DFT results

| compound | symmetry | case | theory | ⟨d$_{NN}$⟩ [Å] | geometric slab thickness excluding atomic radii [Å] | closest atom–atom distance [Å] |
|---|---|---|---|---|---|---|
| CdInSbS | R3m | (11-20) surface, 11.0 Å film | r²SCAN | 2.594 | 9.864 | 2.467 |
| La3Co3Bi | P63/m | (0001) surface, 4.2 Å film | r²SCAN | 2.260 | 2.415 | 2.061 |